First-principles data

- GeH₂F + H⁺ + 2e⁻ channel in the electron ionization of gas-phase GeH₃F: ωB97M-V//ωB97X-D3(BJ) (remark: not checked against measurements) thermochemical threshold E_th(0 K) 16.99 eV
- the gas-phase reaction ZrCl(NMe2)3 → ZrCl(NMe2)2 + NMe2: CCSD(T)//PBE0-D3(BJ) (remark: not checked against measurements) ΔH_diss(298 K) of the bond 382.1 kJ mol⁻¹
- cleavage of nitrogen from surface-bound CH₂N, with CH₂ and N both staying adsorbed, on Al₃Ti(110) terminated by aluminum: optB88-vdW//rev-vdW-DF2 (remark: the same calculation in rev-vdW-DF2 missed its lab check) forward activation barrier from the adsorbed reactant 1.11 eV
- (100)-oriented Si₀.₅Ge₀.₅ with a 2×1 surface whose dimer atoms each carry one H, etch step (*Si)GeH3 → *SiH + GeH2(g) (GeH2 leaving; once the site has reacted with 2 H2), cleaving the 1.53 and 2.39 Å bonds of the Ge initially bound to H (1.53, 1.53, 1.54 Å) and Si (2.39 Å), 1.22 nm² slab cell: HSE06-D3(BJ)//r2SCAN+rVV10 with a CCSD(T) cluster correction (remark: r2SCAN+rVV10 missed its lab check on desorption; may include the relief of strain in an etched pit; one random arrangement of the alloy) reaction energy ΔE with the products at infinite separation 1.99 eV
- clean GaN(10-10), reaction AlCl3(g) → AlCl2* + Cl* (dissociative adsorption; AlCl2 goes to the Ga atom and Cl to the N atom) at two bonded surface atoms (bare Ga and bare N), 1.32 nm² cell: transition-state theory on RPBE//r2SCAN+rVV10 (remark: r2SCAN+rVV10 missed its lab check on barriers) log10 of the rate in s⁻¹ per unoccupied site for gas-phase reactant at 1 Torr crossing the barrier at 1100 °C -5.0, log10(k/s⁻¹) from the adsorbed state at 700 °C -5.7, log10(k/s⁻¹) from the adsorbed state at 900 °C -2.4, log10(k/s⁻¹) from the adsorbed state at 1100 °C -0.1
- amorphous MoO₃ with 4.1 × 10¹⁴ OH/cm² (model of Mo native oxide), HfCl4 adsorbed on a full inhibitor layer of acetylacetone (enol) (bound by Hacac + OH* → C5H7O2* + H2O; 4.1 per nm²), cell footprint 1.46 nm²: r2SCAN+rVV10 (remark: not checked against measurements; one patch of a glass that a learned potential made; the inhibitor has turned some surface atoms into loose molecules, and may etch) molecular E_ads, negative for exothermic adsorption -1.40 eV
- clean Si(001)-2×1 with −1.5% in-plane biaxial strain, reaction N (adatom) + Si (top layer) → N (top layer) + Si (adatom) (an adatom's exchange into the top layer), cell cross-section 2.29 nm² parallel to the surface: rev-vdW-DF2//r2SCAN+rVV10 (remark: not checked against measurements) reaction energy, E(products) − E(reactants) 0.33 eV, reaction energy to the product, at the best site found 0.17 eV
- amorphous InZnO_x (In/Zn = 1/1), In atom (with a share of the trapped electrons; neighbours O at 2.06, 2.15 and 2.17 Å; nearest metal In at 2.78 Å; 2.25 Å from the defect) at interstitial H (charge -1; as a hydroxyl; nearest metals In at 2.3 Å, In at 2.7 Å, Zn at 2.8 Å, In at 2.8 Å and Zn at 3.0 Å): r2SCAN (remark: such values missed their lab check, which had only other elements; a learned potential made the glass; it may ionize in a larger cell; metals trap two of the electrons, and in HSE06 such forms are almost never as stable as charge +1; includes a lasting rearrangement of the glass) ¹¹⁵In C_Q -348 MHz, EFG asymmetry parameter η 0.71
- gas-phase reaction Zn(C2H5)(hfac) → ZnH(hfac) + C2H4, hfac: hexafluoroacetylacetonate: optB88-vdW//PBE0-D3(BJ) (remark: the same calculation in ωB97M-V missed its lab check on main-group barriers) ΔH‡(298 K), single step 187.4 kJ mol⁻¹
- charge-compensated Yb-doped tetragonal HfO₂ (P42/nmc) with Yb on 12.5% of cation sites and vacancies on 3.12% of O sites, fully relaxed, single Hf₂₈Yb₄O₆₂ SQS: r2SCAN+rVV10 (remark: this method missed its lab check; the tetragonal cell is distorted, and is tetragonal only on average; the cell is held, and may deform if free; the atoms moved further after the cell was relaxed, which leaves some stress; nearer to cubic than to tetragonal) mean strain-clamped static permittivity, electronic plus ionic 25.5, lowest principal static κ at fixed strain 23.8, intermediate principal low-frequency dielectric constant at constant strain, ionic plus electronic 24.7, highest principal static relative permittivity at constant strain 28.1
- surface-fluorinated α-Al₂O₃(0001), 10.2 F nm⁻², reaction Al(hfac)3* → Al vacancy + Al(hfac)3(g) at a top Al atom (originally bonded to 3 F and 3 O), rebuilt surface, 1.37 nm² simulation cell: r2SCAN+rVV10 (remark: not checked against measurements; a state may be metastable; crowded by its periodic images; the starting site has a lower form; the surface has many rebuilt forms, and lower ones may exist) desorption energy of the volatile etch product 3.66 eV
- otherwise H-terminated Ge(110), band of the torsion of SiH bonded to Ge (mixed with the bend of H bonded to Ge and Si; one mode per cell) at the reacting site after the step SiH3* → SiH* + H2(g) (at two bonded surface atoms (Ge-SiH3 and Ge-H)), cell covering 1.4 square nanometres: r2SCAN+rVV10 (remark: the product may have lower forms) harmonic frequency ω 447 cm^-1, ν̃_harm with H replaced by ²H 336 cm^-1
- polar orthorhombic (Pca21) Hf₀.₅Zr₀.₅O₂ with Si on 6.25% of the cation sites, (001)-oriented film at -3% biaxial strain, single Hf₁₅Zr₁₅Si₂O₆₄ special quasirandom structure: r2SCAN+rVV10 mean Si charge state from Bader partitioning, positive for electron loss 3.29 e, mean Hf charge state from Bader partitioning, positive for electron loss 2.72 e, mean Zr charge state from Bader partitioning, positive for electron loss 2.69 e, mean O charge state from Bader partitioning, positive for electron loss -1.37 e
- orthorhombic PRhZr (space group Pnma), r2SCAN-relaxed structure, b < a < c: r2SCAN + SOC (remark: its Fermi surface is small, so slight doping could change this greatly) areal ballistic conductance for transport normal to the (001) plane 0.0456 ×10¹⁵ S/m², areal ballistic conductance for transport normal to the (100) plane 0.0437 ×10¹⁵ S/m², areal ballistic conductance for transport normal to the (010) plane 0.0439 ×10¹⁵ S/m², areal ballistic conductance for transport normal to the (110) plane 0.0437 ×10¹⁵ S/m², areal ballistic conductance for transport normal to the (101) plane 0.0440 ×10¹⁵ S/m², areal ballistic conductance for transport normal to the (011) plane 0.0443 ×10¹⁵ S/m²
- ZrO₂, polar orthorhombic phase (Pca21), coherent (nucleation-free) switching with polar-spacer role reversal, (111) film, +1% biaxial strain: r2SCAN (remark: the same calculation in r2SCAN+rVV10 missed its lab check; real films switch at far lower fields) ideal coercive field from the steepest point of the switching energy profile, forward 9.6 MV/cm, intrinsic coercive field for backward switching, from the steepest slope of the energy path 9.6 MV/cm
- the reaction NiCp(NO)(g) + 2 SiH4(g) → NiSi2(s) + 1/3 CpH(g) + 2/3 C2H2(g) + HCN(g) + CO(g) + 13/3 H2(g): rev-vdW-DF2 (remark: this method missed its lab check, putting depositions too far uphill) reaction energy from total electronic energies 0.34 eV, Gibbs free energy of reaction at 200 °C and 1 bar partial pressure of each gas -2.74 eV, Gibbs free energy of reaction at 300 °C and 1 bar partial pressure of each gas -3.31 eV, Gibbs free energy of reaction at 400 °C and 1 bar partial pressure of each gas -3.88 eV
- Al(acac)I adsorbed on Al/Rh-terminated RhAl(110), acac: acetylacetonate: RPBE//rev-vdW-DF2 (remark: the same calculation in rev-vdW-DF2 missed its lab check; a pose with a barely broken bond is lower; some starts fell apart, so it may be short-lived) ΔE_form, energy zero set by solid Al and CH₄, H₂O, HI and H₂ gases 2.56 eV
- a-InGaZnO₄ at a low density of 5.24 g/cm³, Ga atom (neighbours O at 1.80, 1.81, 1.87 and 1.91 Å; nearest metal Zn at 2.81 Å; 4.84 Å from the defect) at an O vacancy holding one H (charge 0; as H on metal; the missing O was bonded to 1 In, 1 Ga and 1 Zn; nearest metals Zn at 2.1 Å, Ga at 2.2 Å, In at 2.3 Å, Zn at 2.8 Å and In at 3.0 Å): r2SCAN (remark: not checked against measurements; a learned potential made the glass; this method's Ga and In couplings were 30 to 70% too small in two measured radicals; the isotropic part lacks core polarization; this form is never the stable one in HSE06) isotropic average Tr(A)/3 of the ⁶⁹Ga hyperfine tensor 60.7 MHz, gallium-69 principal hyperfine value of least magnitude 57.4 MHz, gallium-69 principal hyperfine parameter A of intermediate magnitude 57.8 MHz, gallium-69 principal hyperfine parameter A of largest magnitude 67.0 MHz
- dissociation step *CCHCHCC → *CHCC + *CHC on the (110) facet of Mo: harmonic transition-state theory on RPBE//rev-vdW-DF2 log10(k_1/s⁻¹), forward step, T = 200 °C 1.6, log10(k_1/s⁻¹), forward step, T = 300 °C 3.6, log10(k_1/s⁻¹), forward step, T = 400 °C 5.1, log10 of the reverse rate constant in s⁻¹ at 300 °C, per site at unit coverages 0.6
- substitutional Nb–Se vacancy complex, with Nb at the W site, in freestanding monolayer 2H-WSe₂: HSE06 (remark: such values missed their lab check) (-1/0) charge transition level above the VBM 0.54 eV, (-1/0) charge transition level below the CBM 1.53 eV, Fermi-level position of the 0/-1 charge-state transition, with the vacuum level as zero -4.93 eV
- wurtzite AlN co-doped with Zn (16.7% of cation sites) and Hf (16.7% of cation sites), fully relaxed, single Al₃₂Zn₈Hf₈N₄₈ SQS: LDA (remark: the same calculation in r2SCAN+rVV10 missed its lab check) ε_∞,⊥ 5.47, ion-clamped dielectric constant parallel to c 5.74
- amorphous In2O3, In atom (bonded to 6 O; 3.76 Å from the defect) at an O vacancy holding one H (charge +1; as H on metal; the missing O was bonded to 4 In; nearest metals In at 1.9 Å, In at 2.2 Å, In at 2.3 Å, In at 2.5 Å and In at 3.7 Å): LAK on r2SCAN geometries (remark: such values missed their lab check, which had only other elements; a learned potential made the glass) ¹¹⁵In C_Q 148 MHz
- amorphous SiO_x (x = 1.75) in a supercell of composition Si₄₀O₇₀, reaction Si-Si + H2O → Si-OH + H-Si of one molecule with one Si-Si bond, at one 2.32 Å bond picked for a low transition state and as typical, with the attacked Si bonded to 3 O and 1 Si, and the leaving Si to 3 O and 1 Si at angles of 103°, 111° and 119° to the bond: r2SCAN+rVV10 (remark: the glass is a bond-switching model) calculated HOMO–LUMO gap at Γ of the initial molecule-free cell 5.02 eV, calculated HOMO–LUMO gap of the reactant-complex cell at Γ 4.99 eV, calculated E_LUMO − E_HOMO at Γ for the TS cell 5.02 eV, calculated Γ-point band gap of the product supercell 5.11 eV
- gas-phase reaction Ge(NEt2)4 + NH3 → Ge(NH2)(NEt2)3 + HNEt2: ωB97M-V//PBE0-D3(BJ) (remark: not checked against measurements; the barrier from the reactants' complex may be much higher) one-step activation enthalpy at 298 K relative to the separated reactants 144.4 kJ mol⁻¹, activation Gibbs energy ΔG‡ at 298 K and 1 bar for a single step, with separated reactants as the zero of energy 196 kJ mol⁻¹, activation Gibbs energy ΔG‡ at 500 K and 1 bar for a single step, with separated reactants as the zero of energy 230 kJ mol⁻¹, activation Gibbs energy ΔG‡ at 700 K and 1 bar for a single step, with separated reactants as the zero of energy 262 kJ mol⁻¹
- aqueous [Bi(C6H5O7)(H2O)4], distorted capped trigonal prismatic, singlet, ligand bound by 1 alcohol O and 2 carboxyl O, protonated at carboxyl O; ligand, in any protonation state: citrate: B3LYP-D4/C-PCM with no outer waters highest harmonic vibrational frequency 3832 cm^-1
- gas-phase dissociative electron attachment e⁻ + InMe2(NEtMe) → InMe2 + NEtMe⁻: B2GP-PLYP-D3(BJ)//ωB97X-D3(BJ) (remark: not checked against measurements) thermochemical threshold E_th(0 K) 2.14 eV
- O vacancy near the interface between monoclinic HfO₂(001) and amorphous SiO₂, HfO₂ on top, 0.6 Å deep in the a-SiO₂ layer measured from interface 2, bonded to 1 Hf and 1 Si: HISS (remark: one site in one model; not converged with the cell's size; the same calculation in HSE06 missed its lab check) defect effective U parameter centered on charge state +1 -0.85 eV
- monoclinic Al₃N₄Y (space group Cm), P_{N}, alloy with ordered site occupancy, 2a crystallographic site with 4 adjacent aluminum atoms, 2.02 Å away on average, μ_i set to the energy per atom of each pure element: r2SCAN with HSE06 band edges (remark: not checked against measurements) formation energy (E_F = E_g/2) 0.81 eV, most stable charge state with the Fermi level at midgap 0.00 e
- loss of one I atom from adsorbed SiI₃CH₂CHCH₂ to the Ni/Si-terminated NiSi(111) surface, leaving SiI₂CH₂CHCH₂* and I*: r2SCAN+rVV10//rev-vdW-DF2 (remark: the same calculation in rev-vdW-DF2 missed its lab check) forward activation barrier from the adsorbed reactant 0.35 eV, apparent activation energy relative to the gas-phase reactant -1.79 eV
- the aqueous cleavage of the Si-N bond of Si(NHSiH3)2F-NHSiH3 (a cluster model of silicon nitride) by OH⁻, 3 further explicit waters, etchant at 1 mol/L, associative path: PBE0-D3(BJ)/SMD//B3LYP-D4 (remark: this method missed its lab check) ΔG of the reactant complex vs. separated reactants (25 °C) 28.5 kJ mol⁻¹, G_rel of the Si–O bond-forming, H-transfer transition state TS1 (25 °C, zero at separated reactants) 57.2 kJ mol⁻¹, ΔG(INT1, adduct) at 25 °C relative to separated reactants -5.8 kJ mol⁻¹, ΔG(IM2) relative to isolated reactants (adduct, T = 25 °C) 24.9 kJ mol⁻¹, TS3 free energy vs. free reactants (H transfer with Si-N bond rupture, 25 °C) 25.2 kJ mol⁻¹, ΔG_PC relative to isolated reactants (T = 25 °C) -31.9 kJ mol⁻¹
- vacancy-compensated Ca-doped Pca2₁ Hf₀.₅Zr₀.₅O₂, Ca on 3.12% of cation sites and vacancies on 1.56% of O sites, zero stress, single Zr₁₆Hf₁₅CaO₆₃ SQS cell, homogeneous polarization switching with polar and spacer layers interchanged: HSE06 on r2SCAN+rVV10 geometries (remark: not checked against measurements; the band's highest image may be no saddle; may be too low, as this method's own top may lie elsewhere; another path to the same state is lower) switching barrier E_b 46.9 meV per formula unit
- monoclinic HfO₂, Tiᵢ, charge +3, spin 1/2, about C1 symmetry, nucleus: Hf with 7 O at 2.02 to 2.27 Å and 1 Ti at 2.69 Å, 2.69 Å from the atom with the most spin: HSE06 ∫(ρ↑ − ρ↓) dV over the atom's Voronoi cell 0.035 electrons, site-projected net spin of p character (PAW sphere) 0.001 electrons, d-projected spin magnetization within the atom's PAW sphere 0.026 electrons